| Compound | System | Theory | Remark | Result |
|---|---|---|---|---|
| amorphous SiO2 with 4.1 Si-CH3 per nm² | etch step (*O)3Si(CH3) + HF(g) + H2O(g) → (*O)3SiF + CH4(g) + H2O(g) (HF replacing CH3, with H2O as the proton's relay), initial bond lengths at one Si site: Si–O 1.62, 1.64, 1.67 Å, Si–C 1.85 Å, cell area 1.45 nm² | r2SCAN+rVV10 | this method missed its lab check on barriers; a lower path may exist; may include the release of crowding strain; one patch of a glass that a learned potential made; one site of one small amorphous model | activation barrier relative to the adsorbed state 2.20 eV; ETS − E_separated reactants 1.18 eV; reverse activation barrier relative to the adsorbed products 3.29 eV |
| Si(100)-(2×1):H with one H per dimer atom | reaction SiCl4 → SiCl3* + Cl* (opening one of the surface's Si-Si bonds), lateral cell area: 1.18 nm² | rev-vdW-DF2//r2SCAN+rVV10 | r2SCAN+rVV10 missed its lab check on barriers; other bonds change too | activation energy from the adsorbed state 1.93 eV; energy of the transition state with respect to the separated reactants 1.63 eV |